Calculated properties

When an N atom (in C6H17HfN2; bonded to 2 C and Hf; one of 2 alike) of the adsorbed product of the step O-Hf(NEtMe)3* + H2 → O-HfH(NEtMe)2* + HNEtMe (earlier: Hf(NEtMe)4 binds at O-H and loses NEtMe as HNEtMe) on low-cristobalite SiO$_2$ (101) facet terminated by single silanols at 4.9/nm² (adsorption density 0.61 nm⁻²) is calculated with PBEsol ΔSCF on r²SCAN+rVV10 geometries (remark: its lab check passed, but had no case like this; the product may have lower forms), the core-level N 1s binding energy (from the vacuum level of the adsorbate-free surface, calibrated to one measured line) is 403.01 eV.
We ran PBEsol ΔSCF on r²SCAN+rVV10 geometries on a surface N atom (bonded to 2 H and Si, and to Hf of the adsorbate; 0.1 Å above the adsorbate-free surface's top heavy atom) beside intact adsorbed HfBr4 on Si$_3$N$_4$ (amorphous, 4.3 NH$_2$ + 4.3 NH per nm²) (adsorption density 0.86 nm⁻²) (remark: its lab check passed, but had no case like this; one small patch, and a learned potential made the glass; the surface is metastable, as it has a lower form; at best metastable, as a reacted form is lower) and found that its core-level N 1s binding energy (from the vacuum level of the adsorbate-free surface, calibrated to one measured line) is 403.33 eV and its core-level N 1s binding-energy shift (relative to the substrate's own line) is 2.17 eV.